DFT results

Task: estimate the r2SCAN+rVV10 result for ScAlP in Cmcm.
Answer: calculated E_gap 0.00 eV

Task: estimate the r²SCAN result for triclinic magnesium molybdenum nitride (Mg3MoN4) in P-1, no. 2.
Answer: calculated E_gap 1.96 eV